Calculated properties

[rev-vdW-DF2 on r2SCAN+rVV10 geometries] isolated In atom on defective free-standing ML 1T-ZrS2 (one V_S, upper S sublayer) (remark: the same calculation in r2SCAN+rVV10 missed its lab check; the saddle is unconfirmed): energy at the top of the pass-through barrier, relative to the atom far from the sheet = 1.01 eV, relative energy of the pass-through transition state (zero: adatom on pristine sheet) = 3.49 eV
[HSE06+rVV10 on r2SCAN+rVV10 geometries] one Ni atom on suspended single-layer 1H-MoS2 with two vertically aligned S vacancies, one per face (remark: the same calculation in r2SCAN+rVV10 missed its lab check; the top is a crossing of two electronic states): energy at the top of the pass-through barrier, relative to the atom far from the sheet = -0.89 eV, relative energy of the pass-through transition state (zero: adatom on pristine sheet) = 1.42 eV
[HSE06+rVV10 on r2SCAN+rVV10 geometries] isolated Fe atom on defective free-standing ML 1T-PtS2 (one V_S, upper S sublayer) (remark: the same calculation in r2SCAN+rVV10 missed its lab check): energy at the top of the pass-through barrier, relative to the atom far from the sheet = -1.67 eV, relative energy of the pass-through transition state (zero: adatom on pristine sheet) = -0.08 eV
[RPBE on r2SCAN+rVV10 geometries] individual Re atom on a free-standing graphene membrane with one C vacancy, its 3 undercoordinated neighbours replaced by N (remark: the same calculation in r2SCAN+rVV10 missed its lab check; a second code binds it more weakly): energy at the top of the pass-through barrier, relative to the atom far from the sheet = -1.50 eV